non-crystalline Si<sub>0.56</sub>Y<sub>0.31</sub>B<sub>0.13</sub>O<sub>1.78</sub> by r²SCAN+rVV10 (remark: a learned potential made the glass) => average BEC of B 2.28 e, average BEC of O -1.82 e, average BEC of Si 3.27 e, average BEC of Y 3.62 e
non-crystalline Ta<sub>0.5</sub>Nb<sub>0.35</sub>La<sub>0.15</sub>O<sub>2.35</sub> by r²SCAN+rVV10 (remark: a learned potential made the glass) => average BEC of La 4.66 e, average BEC of Nb 5.86 e, average BEC of O -2.44 e, average BEC of Ta 5.99 e
non-crystalline Te<sub>0.44</sub>As<sub>0.3</sub>Ge<sub>0.26</sub> by r²SCAN+rVV10 (remark: a learned potential made the glass) => average BEC of As 0.17 e, average BEC of Ge 1.95 e, average BEC of Te -1.25 e
non-crystalline aluminum silicon oxynitride (Si/(Al+Si) = 0.45, N/(N+O) = 0.3) by r²SCAN+rVV10 (remark: a learned potential made the glass) => average BEC of Al 2.76 e, average BEC of N -2.18 e, average BEC of O -1.86 e, average BEC of Si 3.16 e
non-crystalline Si<sub>0.52</sub>N<sub>0.38</sub>O<sub>0.1</sub> (density 2.454 g/cm³) by r²SCAN+rVV10 (remark: a learned potential made the glass) => average BEC of N -2.71 e, average BEC of O -2.17 e, average BEC of Si 2.41 e
non-crystalline Hf<sub>0.69</sub>Sr<sub>0.31</sub>O<sub>1.69</sub> by r²SCAN+rVV10 (remark: a learned potential made the glass) => average BEC of Hf 4.67 e, average BEC of O -2.38 e, average BEC of Sr 2.57 e
non-crystalline Se<sub>0.51</sub>Ge<sub>0.27</sub>As<sub>0.22</sub> by r²SCAN+rVV10 (remark: a learned potential made the glass) => average BEC of As 0.58 e, average BEC of Ge 2.20 e, average BEC of Se -1.41 e
amorphous Al79Ti14La7 oxide by r²SCAN+rVV10 (remark: a learned potential made the glass) => average BEC of Al 2.86 e, average BEC of La 4.04 e, average BEC of O -2.00 e, average BEC of Ti 4.27 e